Computed values

PBEsol on HSE06 geometries run on baddeleyite-type HfO2, point defect C_O, charge +1, spin 1/2, on the O site with 3 Hf at a mean 2.08 Å, about C1 symmetry, nucleus: Hf with 6 O at 2.07 to 2.25 Å and 1 C at 2.20 Å, 2.2 Å from the atom with the most spin finished: spin density integrated over the atom's Voronoi cell = 0.023 electrons
DD-PBE0 on HSE06 geometries run on beta-Si3N4, C_Si–O_N center, charge 0, spin 1/2, on the N site with 3 Si at a mean 1.73 Å, about Cs symmetry, nucleus: Si with 4 N at 1.73 to 1.78 Å, 2.9 Å from the atom with the most spin, mean of 2 alike finished: spin density integrated over the atom's Voronoi cell = 0.024 electrons
PBEsol on HSE06 geometries run on zincblende GaP (space group F-43m), V_Ga–V_P center, charge -1, spin 1/2, about Cs symmetry, nucleus: Ga with 4 P at 2.36 to 2.38 Å, 3.73 Å from the atom with the most spin, mean of 2 alike (remark: this charge is never the stable one) finished: spin density integrated over the atom's Voronoi cell = 0.009 electrons
r2SCAN on HSE06 geometries run on diamond cubic Si, C_Si–F_i center, charge 0, spin 1/2, about Cs symmetry, nucleus: Si with 4 Si at 2.35 to 2.39 Å, 5.14 Å from the atom with the most spin (remark: this charge is never the stable one; probably depends on the cell's size) finished: spin density integrated over the atom's Voronoi cell = 0.021 electrons